{"compound": "Cs2 O12 Te1 Ti1 W2", "space_group": "C2/m, #12", "system": "(11-2)-oriented surface", "method": "r²SCAN", "specific surface energy [J/m2]": 0.8}
{"compound": "Ta2Co3Al", "space_group": "R-3m", "method": "r²SCAN", "magnetic moment [μ_B/atom]": 0.3}